At the PBE0-D3(BJ)/SMD//B3LYP-D4 level, the aqueous cleavage of the Ti-N bond of Ti(OOH)(OH)2-NHTi(OH)3 (a cluster model of titanium nitride in peroxide) by H2O2 (keeping its O-O bond) (3 further explicit waters, etchant at 1 mol/L, a path on which the metal first binds the new group) (remark: this method missed its lab check; includes the metal's uptake of water; the metal may hold too few waters; forms with a further bridge, which can be much lower, were left out) shows a complexation free energy at 25 °C (reactant complex minus separated reactants) of 9.3 kJ/mol, a Gibbs energy of activation Δ‡G for TS1 measured from the isolated reactants (formation of the Ti-O bond, 25 °C) of 39.2 kJ/mol, a G(first intermediate) − G(separated reactants) at 25 °C (intermediate with the bond intact and a new non-water group on the metal) of 5.7 kJ/mol, a Gibbs free energy change at 25 °C from the separated reactants to the second intermediate, with the bond intact and a new non-water ligand on the metal center of -17.8 kJ/mol, a relative Gibbs energy of the third transition state (hydrogen transfer, 25 °C, separated reactants = 0) of -8.0 kJ/mol and a Gibbs free energy of the third intermediate (bond intact, new non-water ligand on the metal) relative to the separated reactants at 25 °C of -44.1 kJ/mol.